Cu_i near the a-Al2O3/a-InGa3Zn2O8 interface, depth of 1.0 Å in amorphous InGa3Zn2O8 from interface 2, 4 O neighbor(s) in charge state +3, 2 O neighbor(s) in charge state +1 by hybrid DFT (HSE06) (remark: one site in one model; the glass itself may hold the carrier; includes a wider rearrangement of the stack; the defect moves or rebonds away from this site; not converged with the cell's size; includes rebonding) → vertical CTL (+3 → +2) referenced to the VBM of a-InGa3Zn2O8 1.70 eV, E(q = +2, geometry of q = +3) − E(q = +2, relaxed geometry) 1.30 eV, ΔQ (+3/+2) 10.8 amu^½ Å
aqueous cleavage of the Si-N bond of Si(SiH3)3-NHSiH3 (a cluster model of silicon-rich nitride) by water, microsolvated by 3 additional waters, in pure water, direct adduct-free channel, not the lowest channel located by LC-ωPBE-D3(BJ)/SMD//B3LYP-D4 (remark: this method missed its lab check; ωB97M-V's Si-N barriers are far below those from measured etch rates) → activation free energy at 25 °C (largest rise from the reactants or any earlier minimum) 105.0 kJ/mol
amorphous In-Ga oxide (In:Ga = 2:1), In atom (bonded to 5 O at 2.08 to 2.27 Å), defect-free, quenched sample 3 by r2SCAN with semicore states (remark: such values missed their lab check, which had only other elements; a learned potential made the glass) → quadrupole coupling constant C_Q of ¹¹⁵In 377 MHz
Si dangling bond with three Si back-bonds in the near-interface region of Si(001) covered by HfSiO4, 0.6 Å into the Si from interface 1, the upper (001) face of Si against HfSiO4, total charge 0, reaction: among the atoms of Si• + HCl, a step that breaks Cl-H and forms Si-H by LC-ωPBE (remark: one path at one site in one model; not checked against measurements) → energy of the initial state with respect to the neutral dangling bond plus free HCl 0.74 eV
amorphous In-Ga-Zn oxide (In:Ga:Zn = 3:1:1), O atom (bonded to 2 In and 1 Ga; 2.73 Å from the defect) at interstitial H (charge -1; as a hydroxyl; nearest metals Zn at 2.5 Å, Ga at 2.7 Å, In at 2.7 Å, Zn at 2.7 Å and In at 2.9 Å) by LAK on r2SCAN geometries (remark: such values missed their lab check; a learned potential made the glass; it may ionize in a larger cell; metals trap two of the electrons, and in HSE06 such forms are almost never as stable as charge +1) → C_Q (e²qQ/h) of ¹⁷O 1.84 MHz
H2S/zb-ZnS(110) (one molecule per top-layer Zn, 1/3 dissociated into SH and H), band of the S-H stretch of weakly hydrogen-bonded SH bonded to Si and Zn (one mode per cell) at the reacting site after the step S-H* + SiMe3(NMe2) → S-SiMe3* + HNMe2, cell area 1.2 nm² by r2SCAN+rVV10 (remark: the product may have lower forms; rough for a hydrogen-bonded group) → band position with Morse anharmonic correction 2492 cm⁻¹
InAs(110) (clean surface), C atom (in CH3; bonded to 3 H, and to In of the surface) of the adsorbed product of the step AlMe3 → AlMe2* + Me*, coverage 0.64 × 10¹⁴ cm⁻² by HSE06 ΔSCF on r2SCAN+rVV10 geometries (remark: not checked against measurements; the product may have lower forms) → C 1s core-level shift with respect to C bound to 3 H and Al in gaseous TMA -1.79 eV
monoclinic zirconia, carbon at an interstitial site (C_{i}), total spin moment of 0 μB in the +2 charge state and 1 μB in the +1 charge state by DD-r2SCAN (remark: one charge is never the lowest (negative U); such values missed their lab check) → Franck–Condon relaxation energy in charge state +2 after a vertical transition from charge state +1 1.68 eV, dimensionless Huang–Rhys coupling constant S for the defect relaxing in charge state +2 from its charge +1 geometry 33, 1D effective phonon energy ħΩ, charge +2, +2/+1 CCD 48 meV, Franck–Condon relaxation energy in charge state +1 after a vertical transition from charge state +2 1.31 eV, dimensionless Huang–Rhys coupling constant S for the defect relaxing in charge state +1 from its charge +2 geometry 25, 1D effective phonon energy ħΩ, charge +1, +2/+1 CCD 48 meV
O-vacancy defect with SH added, near the a-Al2O3/a-InGaZnO4 heterointerface, 0.2 Å into the a-InGaZnO4 from interface 1 by HISS (remark: one site in one model; a metastable level in HSE06; the glass itself may hold the carrier; the passivant doesn't stay bonded at the defect; an unsure charge correction; its depth differs with its charge; the same calculation in HSE06 missed its lab check) → +5/+4 CTL referenced to the VBM of amorphous InGaZnO4 3.02 eV
the aqueous reaction HF + GeF2(OH)(OSiH3) → SiH3(OH) + GeF3(OH), undissociated molecules at 1 mol/L in pure water, no explicit solvent by LC-ωPBE-D3(BJ)/SMD//B3LYP-D4 (remark: checked against only a few measurements; the continuum hydrates HF too weakly) → ΔrG(25 °C) -8.7 kJ/mol
Ga-Zn-O in the amorphous phase (Ga:Zn at. ratio 1:1), Ga atom (bonded to 5 O; 3.64 Å from the defect) at interstitial H (charge -1; as H on metal; nearest metals Zn at 1.6 Å, Zn at 1.8 Å, Ga at 2.8 Å, Zn at 2.9 Å and Zn at 2.9 Å) by DFT (r2SCAN) (remark: such values missed their lab check; a learned potential made the glass; usually not the lowest form at this charge) → ⁷¹Ga quadrupole coupling constant (C_Q) 15.3 MHz, quadrupolar asymmetry 0.66
α-Ga2O3 (R-3c) with Cl on 4.17% of the O sites (2.6×10²¹ cm⁻³), periodic array of neutral dopants, at the undoped r2SCAN lattice, site symmetry 2 by DFT (r2SCAN) (remark: not checked against measurements) → average Cl nearest-neighbor distance 2.265 Å, smallest first-neighbour distance around chlorine 2.188 Å, maximum nearest-neighbour distance of Cl 2.342 Å, magnitude of the Cl off-centring from the lattice site 0.18 Å, average first-nearest-neighbor (1NN) distance at the host site prior to substitution 1.999 Å
excess nitrogen atom in a-Ta75Si25, single cell, lowest-energy configuration, local environment Ta (2.11, 2.14, 2.15, 2.18, 2.22, 2.32 Å), no ZPE by RPBE on rescaled r2SCAN geometries (remark: not checked against measurements; a learned potential made the glass) → solution energy per atom at the most stable site relative to N2 gas -2.42 eV
HfSiO4 (hafnium silicate) in No. 141, pair made of nitrogen incorporated on the oxygen sublattice and fluorine incorporated on the oxygen sublattice (NO–FO), charge -1, spin 1/2, about Cs symmetry, nucleus: Hf with 1 N at 2.08 Å, 6 O at 2.11 to 2.32 Å and 1 F at 2.29 Å, 3.37 Å from the atom with the most spin by r2SCAN on HSE06 geometries (remark: this charge is never the stable one) → spin-up minus spin-down electron count in the atom's Voronoi cell 0.021 electrons
H/Ru(0001) (1 ML, fcc hollow), C atom (in a molecule with no bond to the surface; bonded to 3 H and Si; one of 2 alike) of intact adsorbed SiMe2(NMe2)2, coverage 0.99 × 10¹⁴ cm⁻² by r2SCAN ΔSCF on r2SCAN+rVV10 geometries (remark: not checked against measurements; at best metastable, as a reacted form is lower; the hole is probably overscreened in this small cell; a charge-transfer final state, so the main line may lie higher) → vacuum-referenced C 1s binding-energy shift (work function of the adsorbate-free surface added) vs. gas-phase SiMe2(NMe2)2 (C bonded to 3 H and Si) 0.09 eV, final-state (screening) part of the C 1s shift (relative to C bonded to 3 H and Si in gaseous SiMe2(NMe2)2, after adding the adsorbate-free surface's work function) -0.83 eV
Ta2N (ditantalum nitride) in No. 162, vacancy-mediated migration of zinc, replacing tantalum, with a tantalum-site vacancy as its partner by RPBE on r2SCAN geometries (remark: not checked against measurements; activation energies built on it missed their lab check) → in-plane migration barrier, (001) plane 3.39 eV, upper bound on the barrier to 3D long-range migration, Em 3.69 eV, highest saddle-point energy for solute jumps, relative to the most stable solute–vacancy pair 0.40 eV
the second transition state in the aqueous cleavage of the Si-Si bond of SiH-Si at a corner of a ten-atom cage cut from silicon and capped with H, as on a (111) face (a cluster model of silicon) by water (helped by H3PO4), 3 further explicit waters, etchant at 1 mol/L, associative path; at this point: Si-Si breaks by B3LYP-D4/C-PCM → Si-Si bond distance (bond to the leaving group) 3.106 Å, magnitude of the imaginary wavenumber 56 cm⁻¹
pristine β-Si3N4(0001), band of the rock of CH3 bonded to C (mixed with the rock of CH2 bonded to C and N; the 3rd highest in wavenumber of 3 such; one mode per cell) at the reacting site after the step Hf(NEtMe)4 → Hf(NEtMe)3* + NEtMe*, cell area 1.5 nm² by DFT (PBEsol) (remark: such values missed their lab check in r2SCAN+rVV10; the product may have lower forms) → ω_harm 761 cm⁻¹
an As dangling bond (backed by two Ga and one Al) near the interface of Al2O3 on As-terminated GaAs(001), 1.0 Å into the GaAs from interface 2, the lower As-terminated (001) face of GaAs against Al2O3, total charge 0, reaction: As-H + HF → As-F + H2 by DFT (r2SCAN) (remark: one path at one site in one model; an end point may not be fully relaxed; the path dips below its end; not checked against measurements) → energy of reaction (final minus initial state) -0.07 eV
the aqueous oxidation of the Ge-Ge bond of Ge(OGeH3)(GeH3)2-GeH3 (a cluster model of germanium under its native oxide) by H2O2, 3 further explicit waters, etchant at 1 mol/L, one-step oxidation by LC-ωPBE-D3(BJ)/SMD//B3LYP-D4 (remark: this method missed its lab check) → reactant-complex free energy at 25 °C, referenced to the free reactants 18.1 kJ/mol, transition-state Gibbs free energy relative to separated reactants, formation of 2 Ge-O bonds with Ge-Ge and O-O cleavage at 25 °C 172.0 kJ/mol, Gibbs free energy change from the separated reactants to the product complex at 25 °C -350.8 kJ/mol
hydroxylated (-111) face of monoclinic-phase HfO2 with singly coordinated OH at 2.3 nm⁻² and bridging OH at 2.3 nm⁻², band of the symmetric Hf-O stretch of OH bonded to two Hf (2 modes per cell) at the reacting site before the step O-H* + O-Hf(OH)3* → (O)2Hf(OH)2* + H2O (earlier: HfCl4 binds at O-H and loses Cl as HCl, then H2O replaces the grafted group's Cl with OH, releasing HCl (three times)), cell area 1.3 nm² by DFT (PBEsol) → ⟨d⟩ of the stretching bonds 2.106 Å
neutral Ta–O bond hydrolysis in TaO(OH)2–OTaO(OH)2 (Ta2O5 cluster model) in water, hydrolysis in pure water, 3 additional explicit water molecules by r2SCAN-D4/SMD//B3LYP-D4 (remark: this method missed its lab check; the metal has fewer neighbors than in many solids, so may react far more easily than its film; the metal may hold too few waters; ωB97M-V's barriers on metals are below measured ones; forms with a further bridge, which can be much lower, were left out) → activation free energy at 25 °C (largest rise from the reactants or any earlier minimum) 54.6 kJ/mol, log10 of the per-bond transition state theory rate in s⁻¹ at 25 °C in pure H2O 3.2
Si0.5Ge0.5(100), with OH on each dimer's Si and H on its Ge, on alternate sides of the row, C atom (in CH3; bonded to 3 H, and to Si of the surface) of reacted AlMe3 (split into C2H7AlO (with OH from the slab, with no bond to the surface) and CH3 (on Si)), coverage 0.82 per nm² by PBEsol ΔSCF on r2SCAN+rVV10 geometries (remark: its lab check passed, but had no case like this; one random arrangement of the alloy; other products may be lower) → C 1s core-level binding energy (CLBE, from the surface's pre-adsorption vacuum level, aligned to one measured peak) 288.55 eV
polar orthorhombic (Pca21) Hf0.5Zr0.5O2, (011) film at -2% biaxial strain, one quasi-random Hf16Zr16O64 cell, uniform polarization reversal with oxygen crossing the cation planes, through Pbcm by r2SCAN+rVV10 → cell volume per cation at the saddle point 32.22 Å³, computed energy band gap (at the transition state) 4.4 eV
amorphous In-Zn oxide (In:Zn = 1:3), Zn atom (bonded to 3 O; to 4 O without the defect; 2.53 Å from the defect) at an O vacancy (charge 0; the missing O was bonded to 3 In and 1 Zn; nearest metals In at 1.8 Å, In at 2.0 Å, Zn at 2.5 Å, In at 2.7 Å and In at 3.5 Å) by HSE06 on r2SCAN geometries (remark: such values missed their lab check; a learned potential made the glass; it may ionize in a larger cell) → C_Q(⁶⁷Zn) 33.8 MHz
B at the fcc Cu Σ7(111) twist grain boundary, substitutional at the most open Cu site, one solute per 1.16 nm² by DFT (r2SCAN) (remark: this method missed its lab check) → solute segregation energy, referenced to an interstitial site in bulk Cu (negative values favour segregation) -0.52 eV
amorphous In-Zn oxide (In:Zn = 1:2), Zn atom (bonded to 4 O at 1.92 to 2.04 Å) (the higher in coupling of 2 such), defect-free, quenched sample 7 by r2SCAN with semicore states (remark: such values missed their lab check; a learned potential made the glass) → C_Q(⁶⁷Zn) 15.3 MHz
Zn adatom defect in free-standing monolayer MoS2 (2H phase) by r2SCAN+rVV10 (remark: not checked against measurements) → formation energy of the neutral defect relative to hcp Zn 1.49 eV
amorphous InGaZnO_x (In/Ga/Zn molar ratio 1/2/1), H atom (neighbours Ga at 1.58 Å (which has 4 O), Zn at 1.89 Å (3 O); nearest O at 2.76 and 2.77 Å; H at 2.05 Å) at an O vacancy holding two H (charge 0; as two H on metals; the missing O was bonded to 1 In, 1 Ga and 1 Zn; nearest metals Zn at 1.8 Å, Ga at 2.1 Å, In at 2.6 Å, Ga at 3.1 Å and Ga at 3.2 Å) by LAK on r2SCAN geometries (remark: such values missed their lab check, which had only other elements; a learned potential made the glass) → C_Q(²H) 0.084 MHz, quadrupolar asymmetry 0.17
clean platinum (111) surface, ordered monolayer of the sulfonic acid C8H18O3S (R-SO3H → RSO3* + ½ H2, R = octyl), 4.28 × 10¹⁴ molecules/cm², 2 per cell by BEEF-vdW on rev-vdW-DF2 geometries (remark: not checked against measurements) → work function of the bare surface 5.92 eV
Hf at the coincidence interface of Cu(111) with two sheets of graphene, one solute atom per 0.66 nm², matched at 12:13 surface cells, rotated by 16.1°, graphene strained by -1.5% and -1.5% by rev-vdW-DF2 (remark: not checked against measurements; an idealized interface, with no sites tried inside the graphene) → solute binding energy at the most stable site relative to a substitutional site in bulk Cu, negative if bound -0.46 eV
aqueous cleavage of the Si-N bond of Si(OPO(OH)2)(OH)2-NHSiH3 (a cluster model of nitride in phosphoric acid) by HF2⁻ with NH4⁺, 1 M pre-complexed etchant, +3 explicit H2O, associative route by LC-ωPBE-D3(BJ)/SMD//B3LYP-D4 (remark: this method missed its lab check; the change with temperature is unreliable; ωB97M-V's Si-N barriers are far below those from measured etch rates) → common logarithm of the transition-state theory (TST) rate per bond per second with 1 molar pre-associated etchant at 80 °C 8.6